DFT results

Crystal & Case & Method & Remark & Result \\
\hline
a-In–Ga–Zn–O with cation ratio In:Ga:Zn = 1:3:6 & Zn atom (bonded to 4 O; 3.58 Å from the defect) at interstitial H (charge -1; as H on metal; nearest metals Zn at 1.7 Å, In at 1.8 Å, In at 2.7 Å, Zn at 3.3 Å and In at 3.4 Å) & DFT-r2SCAN & not checked against measurements; a learned potential made the glass; usually not the lowest form at this charge; without the cell's charged background, about 0.2 eV higher per unit of positive charge; with the core hole its sign may differ & Zn 1s binding energy shift in the initial-state approximation, relative to the Zn mean in the pristine film -0.36 eV; initial-state Zn 1s core-level shift (CLS) from the same atom's binding energy in the pristine structure -0.05 eV \\
amorphous gallium-zinc oxide (1:2 Ga:Zn) & Zn atom (bonded to 4 O; 3.91 Å from the defect) at an O vacancy (charge 0; the missing O was bonded to 2 Ga and 1 Zn; nearest metals Ga at 1.6 Å, Ga at 1.6 Å, Zn at 2.9 Å, Zn at 3.4 Å and Zn at 3.4 Å) & DFT-r2SCAN & not checked against measurements; a learned potential made the glass; includes a lasting rearrangement of the glass; with the core hole its sign may differ & Zn 1s binding energy shift in the initial-state approximation, relative to the Zn mean in the pristine film -0.16 eV; initial-state Zn 1s core-level shift (CLS) from the same atom's binding energy in the pristine structure -0.30 eV \\
amorphous InGaZnO4 of low density (5.24 g/cm³) & Zn atom (bonded to 4 O; 3.08 Å from the defect) at an O vacancy holding one H (charge +1; as H on metal; the missing O was bonded to 2 Ga and 1 Zn; nearest metals Ga at 1.8 Å, Ga at 1.9 Å, Zn at 2.6 Å, Zn at 3.0 Å and Zn at 3.2 Å) & DFT-r2SCAN & not checked against measurements; a learned potential made the glass; without the cell's charged background, about 0.2 eV higher per unit of positive charge; with the core hole its sign may differ & Zn 1s binding energy shift in the initial-state approximation, relative to the Zn mean in the pristine film -0.18 eV; initial-state Zn 1s core-level shift (CLS) from the same atom's binding energy in the pristine structure 0.03 eV \\
a-In–Ga–Zn–O with cation ratio In:Ga:Zn = 2:1:1 & Zn atom (bonded to 3 O; to 4 O without the defect; 2.80 Å from the defect) at interstitial H (charge -1; as a hydroxyl; nearest metals In at 2.5 Å, In at 2.7 Å, Zn at 2.8 Å, Zn at 2.8 Å and In at 2.9 Å) & DFT-r2SCAN & not checked against measurements; a learned potential made the glass; the structure isn't a minimum in HSE06; metals trap two of the electrons, and in HSE06 such forms are almost never as stable as charge +1; includes a lasting rearrangement of the glass; without the cell's charged background, about 0.2 eV higher per unit of positive charge; with the core hole its sign may differ & Zn 1s binding energy shift in the initial-state approximation, relative to the Zn mean in the pristine film 0.61 eV; initial-state Zn 1s core-level shift (CLS) from the same atom's binding energy in the pristine structure 0.85 eV \\
amorphous In-Ga-Zn oxide (In:Ga:Zn = 1:1:4) & Zn atom (bonded to 4 O; 3.61 Å from the defect) at interstitial H (charge -1; as a hydroxyl; nearest metals Ga at 2.5 Å, Zn at 2.6 Å, Zn at 2.6 Å, In at 2.6 Å and Zn at 2.7 Å) & DFT-r2SCAN & not checked against measurements; a learned potential made the glass; it may ionize in a larger cell; metals trap two of the electrons, and in HSE06 such forms are almost never as stable as charge +1; without the cell's charged background, about 0.2 eV higher per unit of positive charge; with the core hole its sign may differ & Zn 1s binding energy shift in the initial-state approximation, relative to the Zn mean in the pristine film 0.07 eV; initial-state Zn 1s core-level shift (CLS) from the same atom's binding energy in the pristine structure -0.06 eV \\
amorphous indium-zinc oxide (1:3 In:Zn) & Zn atom (bonded to 4 O; 3.50 Å from the defect) at interstitial H (charge +1; as a hydroxyl; nearest metals Zn at 2.3 Å, Zn at 2.4 Å, Zn at 2.4 Å, Zn at 2.6 Å and Zn at 2.6 Å) & DFT-r2SCAN & not checked against measurements; a learned potential made the glass; without the cell's charged background, about 0.2 eV higher per unit of positive charge; with the core hole its sign may differ & Zn 1s binding energy shift in the initial-state approximation, relative to the Zn mean in the pristine film -0.14 eV; initial-state Zn 1s core-level shift (CLS) from the same atom's binding energy in the pristine structure 0.08 eV \\
a-In–Ga–Zn–O with cation ratio In:Ga:Zn = 5:1:3 & Zn atom (bonded to 5 O; 3.49 Å from the defect) at interstitial H (charge +1; as a hydroxyl; nearest metals Zn at 2.3 Å, In at 2.6 Å, In at 2.7 Å, In at 2.8 Å and In at 2.9 Å) & DFT-r2SCAN & not checked against measurements; a learned potential made the glass; without the cell's charged background, about 0.2 eV higher per unit of positive charge; with the core hole its sign may differ & Zn 1s binding energy shift in the initial-state approximation, relative to the Zn mean in the pristine film -0.09 eV; initial-state Zn 1s core-level shift (CLS) from the same atom's binding energy in the pristine structure 0.03 eV \\
a-In–Ga–Zn–O with cation ratio In:Ga:Zn = 2:1:2 & Zn atom (bonded to 4 O; 3.40 Å from the defect) at an O vacancy holding one H (charge +1; as H on metal; the missing O was bonded to 3 In and 1 Zn; nearest metals Zn at 1.8 Å, In at 2.2 Å, In at 2.4 Å, In at 2.6 Å and In at 3.2 Å) & DFT-r2SCAN & not checked against measurements; a learned potential made the glass; without the cell's charged background, about 0.2 eV higher per unit of positive charge; with the core hole its sign may differ & Zn 1s binding energy shift in the initial-state approximation, relative to the Zn mean in the pristine film -0.09 eV; initial-state Zn 1s core-level shift (CLS) from the same atom's binding energy in the pristine structure -0.03 eV \\
a-In–Ga–Zn–O with cation ratio In:Ga:Zn = 5:1:6 & Zn atom (bonded to 4 O; 2.41 Å from the defect) at an O vacancy (charge +2; the missing O was bonded to 1 In, 1 Ga and 1 Zn; nearest metals Zn at 2.4 Å, Ga at 2.7 Å, In at 2.8 Å, Zn at 3.2 Å and Zn at 3.3 Å) & DFT-r2SCAN & not checked against measurements; a learned potential made the glass; without the cell's charged background, about 0.2 eV higher per unit of positive charge; with the core hole its sign may differ & Zn 1s binding energy shift in the initial-state approximation, relative to the Zn mean in the pristine film -0.05 eV; initial-state Zn 1s core-level shift (CLS) from the same atom's binding energy in the pristine structure -0.01 eV \\
amorphous gallium-zinc oxide (1:1 Ga:Zn) & Zn atom (bonded to 5 O; to 4 O without the defect; 2.44 Å from the defect) at interstitial H (charge -1; as a hydroxyl; nearest metals Ga at 2.2 Å, Ga at 2.4 Å, Zn at 2.4 Å, Zn at 2.6 Å and Zn at 2.7 Å) & DFT-r2SCAN & not checked against measurements; a learned potential made the glass; metals trap two of the electrons, and in HSE06 such forms are almost never as stable as charge +1; includes a lasting rearrangement of the glass; without the cell's charged background, about 0.2 eV higher per unit of positive charge; with the core hole its sign may differ & Zn 1s binding energy shift in the initial-state approximation, relative to the Zn mean in the pristine film 0.00 eV; initial-state Zn 1s core-level shift (CLS) from the same atom's binding energy in the pristine structure -0.34 eV \\
amorphous In-Ga-Zn oxide (In:Ga:Zn = 1:1:2) & Zn atom (bonded to 4 O; 3.95 Å from the defect) at an O vacancy (charge 0; the missing O was bonded to 2 Ga and 1 Zn; nearest metals Ga at 1.5 Å, Ga at 1.8 Å, Ga at 3.2 Å, Zn at 3.3 Å and Zn at 3.4 Å) & DFT-r2SCAN & not checked against measurements; a learned potential made the glass; includes a lasting rearrangement of the glass; with the core hole its sign may differ & Zn 1s binding energy shift in the initial-state approximation, relative to the Zn mean in the pristine film -0.67 eV; initial-state Zn 1s core-level shift (CLS) from the same atom's binding energy in the pristine structure -0.15 eV \\
amorphous In-Ga-Zn oxide (In:Ga:Zn = 4:2:3) & Zn atom (neighbours O at 1.87, 1.96, 1.99 and 2.13 Å; nearest metal Zn at 3.12 Å), defect-free, quenched sample 6 & DFT-r2SCAN & not checked against measurements; a learned potential made the glass & Zn 1s binding energy shift in the initial-state approximation, relative to the Zn mean in the pristine film 0.23 eV \\
amorphous gallium-zinc oxide (1:5 Ga:Zn) & Zn atom (bonded to 4 O; 3.73 Å from the defect) at an O vacancy (charge +2; the missing O was bonded to 4 Zn; nearest metals Zn at 2.3 Å, Zn at 2.7 Å, Zn at 2.8 Å, Zn at 3.4 Å and Zn at 3.7 Å) & DFT-r2SCAN & not checked against measurements; a learned potential made the glass; without the cell's charged background, about 0.2 eV higher per unit of positive charge; with the core hole its sign may differ & Zn 1s binding energy shift in the initial-state approximation, relative to the Zn mean in the pristine film -0.14 eV; initial-state Zn 1s core-level shift (CLS) from the same atom's binding energy in the pristine structure -0.10 eV \\
a-In–Ga–Zn–O with cation ratio In:Ga:Zn = 2:2:1 & Zn atom (neighbours O at 1.87, 1.98, 2.02 and 2.03 Å; nearest metal Zn at 3.08 Å), defect-free, melt-quenched sample 1 & DFT-r2SCAN & not checked against measurements; a learned potential made the glass & Zn 1s binding energy shift in the initial-state approximation, relative to the Zn mean in the pristine film -0.02 eV \\
amorphous In-Ga-Zn oxide (In:Ga:Zn = 1:2:1) & Zn atom (neighbours O at 1.90, 1.91 and 2.17 Å; H at 1.70 Å; nearest metal In at 3.11 Å; 1.7 Å from the defect) at an O vacancy holding two H (charge +2; as one H on metal and a hydroxyl; the missing O was bonded to 1 In, 2 Ga and 1 Zn; nearest metals Zn at 1.8 Å, In at 2.0 Å, Ga at 2.4 Å, Ga at 2.8 Å and Ga at 3.2 Å) & DFT-r2SCAN & not checked against measurements; a learned potential made the glass; includes a lasting rearrangement of the glass; without the cell's charged background, about 0.2 eV higher per unit of positive charge; with the core hole its sign may differ & Zn 1s binding energy shift in the initial-state approximation, relative to the Zn mean in the pristine film 0.56 eV; initial-state Zn 1s core-level shift (CLS) from the same atom's binding energy in the pristine structure 0.98 eV \\